crystal & symmetry & functional & remark & energy of mixing ΔE_mix (reference states: NaAg₂NbTe₄ and NaAg₂BiTe₄, both in space group I4̄2m) [meV per atom] \\
\hline
orthorhombic BiNbAg₄Na₂Te₈ & Amm2, orthorhombic & PBE0 & doubtful: it includes the strain energy of another functional's geometry & 5.092 \\